{"formula": "solid Al2(C2H6NO)2(Et)4 (C2H6NO has SMILES NCC[O-])", "case": "molecular crystal, space group P21/c, Z = 2 in the primitive cell", "xc": "rev-vdW-DF2", "mean Al-O bond length [Å]": 1.910, "mean Al-C bond length [Å]": 2.011, "mean Al-N bond length [Å]": 2.154, "shortest intermolecular C···H distance [Å]": 2.47, "nearest H–H distance between neighbouring molecules [Å]": 2.12, "shortest intermolecular N···C distance [Å]": 3.42}
{"formula": "the second intermediate in the aqueous cleavage of the Si-N bond of SiH2(NH2)-NHSiH3 (a cluster model of hydrogen-rich nitride or polysilazane) by HF", "case": "3 further explicit waters, etchant at 1 mol/L, associative path; at this point: adduct", "xc": "ωB97M-V/SMD//B3LYP-D4", "Wiberg bond order between the central Si and the leaving N": 0.39, "central Si atomic charge (IAO) [e]": 1.33, "leaving N atom charge (IAO) [e]": -0.93}